Calculated properties

## tetragonal HfPdCu (I4mm, tetragonal)
DFT-r2SCAN results
G: 63.4 GPa
modulus of elasticity: 168 GPa
Poisson's coefficient ν: 0.33
mass density: 12.1 g/cm^3
B: 163 GPa
universal anisotropy index (5G_V/G_R + K_V/K_R − 6): 1.3